Calculated properties

formula  symmetry  method  remark  formation energy [eV per atom]
Bi₈Te₃S₉  Pm  r2SCAN+D3(BJ)  -  -0.43
CsVTeSe₂  P-1  MACE-MPA-0 (machine-learned potential)  -  -0.76
La₂Ni₂O₃N  Fmmm  r2SCAN+rVV10  -  -2.08
Zr₂LiAu  P4/mmm  MS-PBEl  -  -0.25
Ti₃Sn  Pm-3n  DFT-LDA  -  -0.37
SrCdS2O8  P-3m1  PBEsol+D3(BJ)  doubtful: it includes the strain energy of another functional's geometry  -1.89
Hf₃NbCN₂  I4mm  optB88-vdW  doubtful: it includes the strain energy of another functional's geometry  -1.40
TaFeIrZn  F-43m  r²SCAN  -  -0.30